{"formula": "freestanding (011)-oriented antipolar Pbca HfO2 thin film with a thickness of 12 cation layers", "case": "clean slab, indexed to a 10.0 × 5.2 × 5.0 Å bulk cell", "xc": "r2SCAN+rVV10", "remark": "not checked against measurements; the k-mesh can miss a band edge", "Eea relative to the bulk conduction-band edge (mean of both sides) [eV]": 2.14}
{"formula": "non-crystalline SiCN hydrogenated to 39 at.% H (cell formula Si36N22C28H54)", "case": "reaction Si-N + HBr → Si-Br + H-N of one molecule with one Si-N bond, at one 1.77 Å bond picked for a low transition state, with the attacked Si bonded to 1 H, 1 N and 2 C, and the leaving N to 1 H and 2 Si at angles of 114° and 121° to the bond", "xc": "r2SCAN on r2SCAN+rVV10 geometries", "remark": "not checked against measurements; the glass is a bond-switching model", "pre-reactive complex energy relative to the separated reactants (free molecule and empty glass) [eV]": -0.17}
{"formula": "F–I pair (neutral atoms, isolated)", "case": "collision treated classically, repulsive wall only, lowest state found, as a function of relative translational energy", "xc": "scalar-relativistic PBE0", "remark": "not checked against measurements", "momentum-transfer cross section at 100 eV [Å²]": 3.24, "momentum-transfer cross section at 300 eV [Å²]": 2.00, "momentum-transfer cross section at 1000 eV [Å²]": 0.978, "momentum-transfer cross section at 3000 eV [Å²]": 0.455}
{"formula": "bare Cu(111) versus amorphous SiO2 with 4.1 OH per nm²", "case": "initial uptake of MoCl5 after the inhibitor butylphosphonic acid (100 Pa; a layer with a one-molecule gap in each cell wherever it stays), precursor at 10 Pa", "xc": "transition-state theory on r2SCAN+rVV10 (no better than guessing on published processes)", "remark": "this method missed its lab check on sticking probabilities; first steps on ideal surfaces, not a film's selectivity; one patch of a glass that a learned potential made; the limits are for a further step that takes 1 s or no time; the slab has a lower form; this approach missed its lab check on selectivity; uptake on Cu(111) is rough", "lower limit of log_10[R_uptake(Cu(111))/R_uptake(SiO2)] at 400 °C": -3.8, "lower limit of log_10[R_uptake(Cu(111))/R_uptake(SiO2)] at 550 °C": -6.0, "upper limit of log10(R_Cu(111)/R_SiO2) for uptake at 400 °C": -2.8, "upper limit of log10(R_Cu(111)/R_SiO2) for uptake at 550 °C": -2.8}
{"formula": "Bi adatom on freestanding 1H-MoS2 (monolayer) with one Mo atom substituted by Re", "xc": "HSE06+rVV10 on r2SCAN+rVV10 geometries", "remark": "the same calculation in r2SCAN+rVV10 missed its lab check", "−ΔE_ads at the most stable site, relative to the free atom [eV]": 0.38, "penetration transition-state energy vs. free atom [eV]": 5.60, "energy relative to an adatom on the pristine sheet at its deepest site [eV]": -0.01, "transition-state energy of through-layer migration, adatom on the pristine layer as reference [eV]": 5.97}
{"formula": "anatase-type TiO2 doped with 1 Ti-site Pb and 2 O-site F per 8 formula units", "case": "lowest-energy config. found, stress = 0, SG P-42m, ideal anatase axes, a ≤ b", "xc": "LDA", "remark": "the same calculation in PBEsol on the r2SCAN+rVV10 structure missed its lab check", "optical dielectric constant along the a axis": 5.91, "electronic dielectric constant ε∞ along b": 5.91, "ε∞ (E ∥ c)": 5.87}
{"formula": "As/InAs(110) (single adatom, bare surface)", "xc": "transition-state theory on r2SCAN+rVV10", "remark": "this method missed its lab check on barriers; a lower route may have been missed; probably depends on the cell's size", "single-path hopping rate in the most favorable direction at 25 °C [s⁻¹]": 0.0012, "single-path hopping rate in the most favorable direction at 100 °C [s⁻¹]": 1.6, "single-path hopping rate in the most favorable direction at 250 °C [s⁻¹]": 5400, "single-path hopping rate in the most favorable direction at 400 °C [s⁻¹]": 500000}
{"formula": "the gas-phase reaction AlEtCl2 → AlEtCl + Cl", "xc": "ωB97M-V//PBE0-D3(BJ)", "remark": "not checked against measurements", "bond dissociation energy at 298 K (as an enthalpy) [kJ mol⁻¹]": 503.1, "reaction Gibbs free energy at 298 K and 1 bar [kJ mol⁻¹]": 460, "reaction Gibbs free energy at 500 K and 1 bar [kJ mol⁻¹]": 431, "reaction Gibbs free energy at 700 K and 1 bar [kJ mol⁻¹]": 401}
{"formula": "atomic N adsorbed on Si(100)-(2×1), with one H on each dimer atom", "case": "areal density of adsorbates: 0.85 nm⁻²", "xc": "rev-vdW-DF2//r2SCAN+rVV10", "remark": "not checked against measurements; the gap nearly closes, so it's sensitive to the cell and method; a bond of the surface opens", "adsorption energy, negative when adsorption is favourable [eV]": -4.87, "E_ads (vs. ½ N2) [eV]": 0.28}
{"formula": "MnP-type nickel monosilicide", "sg": "Pnma", "case": "Rh on the Ni site", "xc": "PBEsol", "remark": "not checked against measurements", "relaxation volume [Å³]": 4.9, "slope of the defect formation energy versus biaxial strain in the (001) plane (tensile positive) [meV/%]": -27, "dE_f/dε (uniaxial stress ∥ [100], tensile ε > 0) [meV/%]": -27}
{"formula": "amorphous In-Ga-Zn oxide (In:Ga:Zn = 1:2:1)", "case": "O atom (bonded to 1 In, 2 Ga and 1 Zn; 2.88 Å from the defect) at an O vacancy (charge +2; the missing O was bonded to 3 Ga; nearest metals Ga at 2.5 Å, Ga at 2.7 Å, Ga at 3.3 Å, Zn at 3.3 Å and Zn at 3.4 Å)", "xc": "r²SCAN", "remark": "not checked against measurements; a learned potential made the glass; includes a lasting rearrangement of the glass; without the cell's charged background, about 0.2 eV higher per unit of positive charge; with the core hole its sign may differ", "ΔEB(O 1s, initial state) with respect to the pristine-film O average [eV]": 0.96, "initial-state ΔBE(O 1s) vs. the same atom without the defect [eV]": 0.25}
{"formula": "amorphous In-Ga-Zn oxide (In:Ga:Zn = 3:1:2)", "case": "O atom (neighbours Ga at 1.82 Å (which has 4 O), Zn at 1.93 Å (4 O), Zn at 1.97 Å (4 O); 3.84 Å from the defect) at an O vacancy holding one H (charge -1; as H on metal; the missing O was bonded to 2 In and 1 Ga; nearest metals Ga at 1.8 Å, In at 2.2 Å, In at 2.4 Å, Ga at 3.4 Å and Zn at 3.5 Å)", "xc": "LAK on r2SCAN geometries", "remark": "such values missed their lab check; a learned potential made the glass; it may ionize in a larger cell; metals trap two of the electrons, and in HSE06 such forms are almost never as stable as charge +1", "C_Q(¹⁷O) [MHz]": 4.52, "EFG asymmetry parameter η": 0.64}
{"formula": "cubic copper (Cu)", "sg": "Fm-3m", "case": "cleavage along a (111) plane doped with Bi at Cu sites, 4.52 Bi atoms/nm² (1 per 4 primitive surface cells), charge-neutral supercell, cleaved between atomic layers 2.06 Å apart", "xc": "PBEsol on rescaled r2SCAN geometries", "remark": "not checked against measurements; the guests by themselves already part the crystal", "change in work of separation per Bi solute atom vs. the undoped crystal, without surface relaxation [eV]": -3.04, "ideal cleavage strength (rigid separation, estimated at the opening where the r2SCAN stress peaks) [GPa]": 7.18, "relative shift of the maximum traction from the pure-crystal value, estimated at the opening of maximum traction in r2SCAN [%]": -69.7}
{"formula": "the aqueous reaction SiF(NHSiH3)3 + H2SO4 → SiH3(NH2) + SiF(NHSiH3)2(OS(O)2(OH))", "case": "undissociated molecules at 1 mol/L in pure water, no explicit solvent", "xc": "LC-ωPBE-D3(BJ)/SMD//B3LYP-D4", "remark": "checked against only a few measurements", "ΔG at 25 °C [kJ mol⁻¹]": -32.2}
{"formula": "gaseous TaCl4(NC4H8)", "case": "name: tetrachloro(pyrrolidino)tantalum", "xc": "binary-encounter-Bethe (BEB) theory on Hartree-Fock orbitals with an ωB97M-V threshold", "remark": "not checked against measurements; Hartree-Fock's electronic state may differ from DFT's", "total electron ionization cross section at 70 eV [Å²]": 26.8, "total electron ionization cross section at 100 eV [Å²]": 26.1, "total electron ionization cross section at 200 eV [Å²]": 20.7, "total electron ionization cross section at 500 eV [Å²]": 12.1, "total electron ionization cross section at 1000 eV [Å²]": 7.32}
{"formula": "gaseous ZrCl3I", "case": "name: trichloroiodozirconium", "xc": "binary-encounter-Bethe (BEB) theory on Hartree-Fock orbitals with an ωB97M-V threshold", "remark": "not checked against measurements; Hartree-Fock's electronic state may differ from DFT's", "total electron ionization cross section at 100 eV [Å²]": 16.5, "total electron ionization cross section at 200 eV [Å²]": 12.6, "total electron ionization cross section at 500 eV [Å²]": 7.21, "total electron ionization cross section at 1000 eV [Å²]": 4.32}